Computed values

Compound & Space group & System & Theory & Density of states within about 0.2 eV of the Fermi level [states/eV per atom] \\
\hline
hexagonal HfZrN$_2$ (11$\bar{2}$0) & P$\bar{6}$m2, #187 & d$_{slab}$ = 9.4 Å & vdW-DF-C09 & 0.497 \\